Simulation summary

rev-vdW-DF2 predicts that the surface reaction SiH₄_ads + Cl_ads → SiH₃_ads + HCl_ads on Ru/Si-terminated CsCl-structure RuSi(110) (remark: not checked against measurements) has an energy of reaction with all species adsorbed separately of 0.74 eV.
ωB97M-V/SMD//B3LYP-D4 gives the aqueous cleavage of the Ge-Si bond of GeH(SiH3)F-SiH3 (a cluster model of SiGe) by HF2⁻ (3 further explicit waters, etchant at 1 mol/L, associative path) (remark: this method missed its lab check; the change with temperature is unreliable; rough, as its top isn't a saddle; ωB97M-V's barriers for Ge and SiGe are far above those from measured etch rates) an effective activation Gibbs energy at 80 °C (maximum rise above the lowest preceding minimum, reactants included) of 152.0 kJ/mol and a log10(k_Eyring/s⁻¹) per bond at 80 °C with 1 mol/L etchant of -9.6.